First-principles data

Within HSE06-D3(BJ)//r2SCAN+rVV10, the etch step (*O)3Si(CH3) + HF(g) + NH3(g) → (*O)3SiF + CH4(g) + NH3(g) (HF replacing CH3, with NH3 as the proton's relay) on (101) α-cristobalite SiO₂ bearing 4.9 CH₃ groups bonded to Si per nm² (1.63 nm² cell) is found to have a lowest unoccupied energy level of the slab relative to vacuum after the reaction step and removal of any gaseous product of -0.82 eV.

Within hybrid DFT (HSE06), Mn on Ga's site next to interstitial N in wurtzite GaN in P63mc (charge +1, spin 2, about Cs symmetry, nucleus: Mn with 5 N at 1.83 to 2.03 Å, part of the defect and with the most spin) (remark: a state with opposed spins is lower; not HSE06's ground state) is found to have a Voronoi atomic spin population ρ of 3.184 electrons, a spin-up minus spin-down s occupation in the atom's PAW sphere of 0.021 electrons, a local p-channel spin population (PAW-sphere projection) of 0.052 electrons and a d-orbital spin population in the atom's PAW sphere of 3.052 electrons.

An In atom (bonded to 6 O at 2.05 to 2.52 Å) in a-In-Zn-O (cation ratio In:Zn = 2:1) (defect-free, quenched sample 5) was studied in LAK on r2SCAN geometries (remark: such values missed their lab check, which had only other elements; a learned potential made the glass), where its indium-115 quadrupolar coupling C_Q equals -185 MHz.

Within HSE06 on r2SCAN geometries, an O atom (bonded to 2 In and 2 Zn; 3.66 Å from the defect) at interstitial H (charge -1; as a hydroxyl; nearest metals Zn at 2.4 Å, Zn at 2.5 Å, In at 2.7 Å, In at 2.9 Å and In at 3.0 Å) in amorphous phase of In-Ga-Zn-O with 2:1:2 cation stoichiometry (remark: such values missed their lab check; a learned potential made the glass; it may ionize in a larger cell; metals trap two of the electrons, and in HSE06 such forms are almost never as stable as charge +1; includes a lasting rearrangement of the glass) is found to have a ¹⁷O NMR quadrupolar coupling parameter C_Q of 2.64 MHz.

Within rev-vdW-DF2, an adatom of H on free-standing monolayer ZrNCl (β) (remark: depends on the cell's size; a carrier spreads over the cell; the same atoms are lower as another defect; not checked against measurements) is found to have a zero-charge defect formation energy, H₂ gas reservoir of 2.06 eV.

Ru-for-Si substitution at the (131) twin boundary of C54-TiSi₂ (1.37 solute atoms per nm², with a the shortest axis and c the longest) was studied in DFT (r2SCAN) (remark: not checked against measurements), where its segregation energy relative to the equivalent site in bulk TiSi₂ (negative if bound), most stable site equals -1.44 eV.

a single Ti adatom at a close-packed step of Rh(100) was studied in DFT-PBEsol (remark: the same calculation in r2SCAN+rVV10 missed its lab check on barriers), where its energy barrier for adatom hops across the upper terrace equals 0.752 eV, its hopping activation energy along the base of the step equals 0.679 eV, its step-descent barrier by hopping, from the upper step edge equals 1.316 eV, its step-edge (Ehrlich–Schwoebel) barrier for interlayer hopping, descent saddle minus terrace saddle equals 0.806 eV, its step-down diffusion barrier via atomic exchange, relative to the upper-edge site equals 0.835 eV and its excess energy of the exchange-descent transition state over the terrace-diffusion transition state equals 0.325 eV.

the reaction WOF4* → WF4* + O* on Si-terminated tetragonal WSi2(112) precovered with 5.6 I per nm² (1.24 nm² cell) was studied in rev-vdW-DF2 (remark: the layer has a lower arrangement that the search missed; the surface itself rearranges; the layer rearranges into a higher form than its reference, and a lower one may exist; may include a further rebuilding of the surface; DFT didn't follow the whole path), where its breaking W-O bond distance at the TS equals 3.33 Å, its magnitude of the imaginary vibrational wavenumber at the saddle point, slab kept rigid equals 81 1/cm, its net charge on the adsorbate at the saddle point (Bader partitioning) equals -1.67 e and its ZPE difference between transition state and initial state equals -0.02 eV.

Bi in solid solution in MoC in P6̄m2, No. 187 (rich limits set by the pure elements or spontaneous vacancies, ignoring other compounds) was studied in optB86b-vdW on r2SCAN geometries (remark: the same calculation in r2SCAN missed its lab check; this route is in doubt), where its Mo-rich equilibrium activation enthalpy of diffusion via V_Mo, with its most stable site as the zero of energy equals 8.35 eV and its activation energy for Mo-vacancy-mediated diffusion at equilibrium under C-rich conditions, referenced to the most stable site equals 7.90 eV.

Within DFT (r2SCAN), an O atom (bonded to 3 In and 1 Ga; 2.51 Å from the defect) at interstitial H (charge -1; as H on metal; nearest metals In at 1.7 Å, In at 2.0 Å, In at 3.1 Å, In at 3.5 Å and Ga at 3.7 Å) in amorphous In-Ga-Zn oxide (In:Ga:Zn = 10:1:1) (remark: such values missed their lab check; a learned potential made the glass; usually not the lowest form at this charge) is found to have a ¹⁷O NMR quadrupolar coupling parameter C_Q of 2.37 MHz and an electric-field-gradient (EFG) asymmetry η of 0.08.

The Si–Mg complex (Si_Al–Mg_Al) in alpha-Al₂O₃ (charge 0, atom: Si with 6 O at 1.80 to 1.84 Å, part of the defect) was studied in PBEsol ΔSCF on r2SCAN geometries (remark: such values missed their lab check; the frozen core may make Si's shifts 10 to 20% too large), where its ΔE_B(Si 2p) relative to Si_Al (q = +1) equals -0.50 eV.

Within r2SCAN+rVV10//rev-vdW-DF2, the dissociation of adsorbed CH₃CH₂OH into adsorbed CH₂CH₂OH and H on CH₂CHCH₂-precovered Ir(111) (2.9 CH₂CHCH₂ per nm²) (1.03 nm² cell) (remark: not checked against measurements) is found to have an energy change of the surface reaction, each species adsorbed on its own of -0.30 eV.